DFT results

Compound, Space group, Case, experiment, Method, Formation energy from the elements [eV/atom]
half-Heusler ZrNiSn, -, -, -, r2SCAN+rVV10, -0.77
Bi₂OSe₂, "P4/nmm, no. 129", -, -, r2SCAN+D4, -0.74
CaMg₄Zn₂, "P4₂/mnm, no. 136", -, -, r2SCAN+rVV10, -0.11
Lu₆Ge₄O₁₇, "P2/c, no. 13", -, -, HSE, -2.88
DyCu₄Al₈, "I4/mmm, no. 139", -, -, r²SCAN, -0.34
FePd8, I4/mmm, -, -, r²SCAN, -0.10
PrCo₂Ge₂, "I4/mmm, no. 139", -, -, r²SCAN, -0.53
ZnMnF6, R-3, -, -, r²SCAN, -2.66
AgCSO₃F₃, "R3̄, no. 148", -, -, r2SCAN+rVV10, -1.35
La₁₂In₂₀O₄₇S, "P1, no. 1", -, -, HSE, -2.29
NbV₃Te₈, "P6̄m2, no. 187", -, -, r2SCAN+rVV10, -0.44
CuCdIn4, P4/mcc, -, -, r2SCAN+rVV10, 0.00
CaMn₂F₆, "P4₂/mnm, no. 136", -, -, r2SCAN+U, -3.36
chalcopyrite-type AgFeS₂, -, -, -, r²SCAN, -0.44
CuAl₂AsSe₂, "I4̄m2, no. 119", -, -, r2SCAN+rVV10, -0.68
paratellurite (TeO₂), -, treated as non-magnetic, TeO2 (P41212): formation enthalpy -77.3 kcal/mol (298 K), r2SCAN+U, -1.16
Hf₂Ti₃N₄, "P3̄m1, no. 164", -, -, r²SCAN, -1.73
BaAgSn₃, "I4mm, no. 107", -, -, r2SCAN+rVV10, -0.47
DyRu₂P₂, "I4/mmm, no. 139", -, -, r²SCAN, -1.15
ordered Mg₀.₅Hg₀.₂₅Cd₀.₂₅S, "P4̄m2, no. 115", -, -, r2SCAN+rVV10, -1.06
Bi4TeS5, Cm, -, -, r2SCAN+rVV10, -0.40
V40C16S, P1, no spin, -, r²SCAN, -0.46
Sr₆ScGa(BO₃)₆, "R3̄, no. 148", -, -, r²SCAN, -3.04
PtAu, "P4/nmm, no. 129", -, -, r²SCAN, 0.03